compound  theory  result
V(110) bonded to Al-terminated V₂AlC(0001)  r²SCAN+rVV10  reversible work per unit area to separate the interface into two free surfaces 4.50 J m⁻²; metal–substrate work of adhesion W_a (not exceeding 2σ_metal) 4.50 J m⁻²; contact angle 57 deg; interface distance d_int 2.23 Å
In0.8125Al0.1875As/GaAs0.0625Sb0.9375 on InP(110)  HSE06 + spin-orbit coupling  CBO (GaAs₀.₀₆₂₅Sb₀.₉₃₇₅ − In₀.₈₁₂₅Al₀.₁₈₇₅As) 0.488 eV; VBO (In₀.₈₁₂₅Al₀.₁₈₇₅As − GaAs₀.₀₆₂₅Sb₀.₉₃₇₅) -0.833 eV; calculated band gap of In₀.₈₁₂₅Al₀.₁₈₇₅As 0.773 eV; calculated band gap of GaAs₀.₀₆₂₅Sb₀.₉₃₇₅ 0.428 eV
HfSi₂(001) [Cmcm] on a Ta₂N(112̄1̄) [P3̄1m] substrate  r²SCAN+rVV10  work per unit area to separate the interface into two free surfaces 3.86 J m⁻²; minimum atom–atom distance between film and substrate 2.32 Å; work function difference (HfSi₂ minus Ta₂N) 0.00 eV
Ac(110) [Fm3̄m] on a MgSiAs₂(101) [I4̄2d] substrate  r²SCAN+rVV10  minimum atom–atom distance between film and substrate 3.06 Å; interfacial dipole shift -0.98 eV